Calculated properties

CuNi3Co2 [P-3m1]; DFT-r2SCAN; nearest neighbours (Ni–Ni): 2.45 Å; nearest neighbours (Co–Ni): 2.46 Å; nearest neighbours (Ni–Cu): 2.47 Å
AlGaNi14 [P4/mmm]; DFT-r2SCAN; nearest neighbours (Ni–Ni): 2.45 Å; nearest neighbours (Ni–Al): 2.48 Å; nearest neighbours (Ni–Ga): 2.48 Å
PuCs4Cl7 [C2/m]; r2SCAN+rVV10; nearest neighbours (Pu–Cl): 2.67 Å; nearest neighbours (Cs–Cl): 3.19 Å
Pd12In3Al [P4/mmm]; DFT-r2SCAN; nearest neighbours (Pd–Al): 2.71 Å; nearest neighbours (Pd–Pd): 2.71 Å; nearest neighbours (Pd–In): 2.82 Å
GaTlK2Cl4 [P2/m]; r2SCAN+rVV10; nearest neighbours (K–Cl): 3.06 Å; nearest neighbours (Ga–Cl): 3.08 Å; nearest neighbours (Tl–Cl): 3.16 Å
MnPd5Sn3 [P63/mcm]; DFT-r2SCAN; nearest neighbours (Pd–Sn): 2.63 Å; nearest neighbours (Mn–Pd): 2.78 Å; nearest neighbours (Pd–Pd): 2.85 Å
Bi6PbTe10 [R-3m]; r2SCAN+rVV10; nearest neighbours (Bi–Te): 3.06 Å; nearest neighbours (Pb–Te): 3.22 Å
PaLiK2Te4 [P2/m]; r2SCAN+rVV10; nearest neighbours (Pa–Te): 2.93 Å; nearest neighbours (Li–Te): 3.03 Å; nearest neighbours (K–Te): 3.44 Å
Mo5Mn [Cmmm]; DFT-r2SCAN; nearest neighbours (Mo–Mo): 2.67 Å; nearest neighbours (Mo–Mn): 2.71 Å
Sm4NdCe3N8 [R-3m]; DFT-r2SCAN; nearest neighbours (Ce–N): 2.51 Å; nearest neighbours (Sm–N): 2.52 Å; nearest neighbours (Nd–N): 2.55 Å
InAu6Zr [C2/m]; DFT-r2SCAN; nearest neighbours (Au–Au): 2.89 Å; nearest neighbours (Zr–Au): 2.91 Å; nearest neighbours (Au–In): 2.92 Å
AuCu2Ti2 [P4/mbm]; DFT-r2SCAN; nearest neighbours (Cu–Cu): 2.41 Å; nearest neighbours (Ti–Cu): 2.53 Å; nearest neighbours (Cu–Au): 2.64 Å
PaSe5 [Cmcm]; r2SCAN+rVV10; nearest neighbours (Se–Se): 2.37 Å; nearest neighbours (Pa–Se): 2.74 Å
Ga3RhCo2Hf3 [P-62m]; DFT-r2SCAN; nearest neighbours (Rh–Ga): 2.55 Å; nearest neighbours (Co–Ga): 2.56 Å; nearest neighbours (Hf–Co): 2.70 Å
In3AgBa2 [Cm]; DFT-r2SCAN; nearest neighbours (Ag–In): 2.94 Å; nearest neighbours (In–In): 3.02 Å; nearest neighbours (Ba–In): 3.47 Å; nearest neighbours (Ba–Ag): 3.52 Å
TaAcS4 [I41/amd]; r2SCAN+rVV10; nearest neighbours (Ta–S): 2.26 Å; nearest neighbours (Ac–S): 3.04 Å
MnBeK2Cl6 [R32]; r2SCAN+U+rVV10; nearest neighbours (Be–Cl): 1.93 Å; nearest neighbours (Mn–Cl): 2.29 Å; nearest neighbours (K–Cl): 3.04 Å
ZnPtBaGe2 [I-4m2]; DFT-r2SCAN; nearest neighbours (Pt–Ge): 2.56 Å; nearest neighbours (Zn–Ge): 2.56 Å; nearest neighbours (Ba–Ge): 3.45 Å
Al2AuPdLa [P4/nmm]; DFT-r2SCAN; nearest neighbours (Pd–Al): 2.50 Å; nearest neighbours (Au–Al): 2.62 Å; nearest neighbours (La–Al): 3.36 Å
Y3FeC4 [Immm]; DFT-r2SCAN; nearest neighbours (C–C): 1.45 Å; nearest neighbours (Fe–C): 2.21 Å; nearest neighbours (Y–C): 2.56 Å
Y5CaSe6 [C2/m]; DFT-r2SCAN; nearest neighbours (Ca–Se): 2.88 Å; nearest neighbours (Y–Se): 2.88 Å
PtBa3 [Cmcm]; r2SCAN+rVV10; nearest neighbours (Ba–Pt): 3.09 Å
Ru4Cu3NdO12 [Im-3]; DFT-r2SCAN; nearest neighbours (Cu–O): 1.93 Å; nearest neighbours (Ru–O): 2.00 Å; nearest neighbours (Nd–O): 2.61 Å
TaNb2Ge2 [P4/mbm]; DFT-r2SCAN; nearest neighbours (Ge–Ge): 2.57 Å; nearest neighbours (Nb–Ge): 2.61 Å; nearest neighbours (Ta–Ge): 2.67 Å
Co2RbCsBr8 [P-1]; r2SCAN+U+rVV10; nearest neighbours (Co–Br): 2.31 Å; nearest neighbours (Rb–Br): 3.42 Å; nearest neighbours (Cs–Br): 3.64 Å
Al7Ni5Sc [Imm2]; DFT-r2SCAN; nearest neighbours (Ni–Al): 2.39 Å; nearest neighbours (Sc–Al): 2.78 Å
ZnY5 [C2/m]; DFT-r2SCAN; nearest neighbours (Y–Zn): 3.02 Å; nearest neighbours (Y–Y): 3.39 Å
Ga3PtY4 [Imm2]; DFT-r2SCAN; nearest neighbours (Ga–Ga): 2.56 Å; nearest neighbours (Pt–Ga): 2.78 Å; nearest neighbours (Y–Ga): 2.99 Å; nearest neighbours (Y–Pt): 2.99 Å
Ir3Rh3Mo2 [Amm2]; DFT-r2SCAN; nearest neighbours (Ir–Ir): 2.69 Å; nearest neighbours (Mo–Rh): 2.69 Å
SnRuCoMn [F-43m]; DFT-r2SCAN; nearest neighbours (Co–Sn): 2.66 Å; nearest neighbours (Mn–Ru): 2.66 Å
PbGe2I6 [R-3m]; r2SCAN+rVV10; nearest neighbours (Ge–I): 3.02 Å; nearest neighbours (Pb–I): 3.21 Å
W2V11 [R-3m]; DFT-r2SCAN; nearest neighbours (V–V): 2.31 Å; nearest neighbours (V–W): 2.76 Å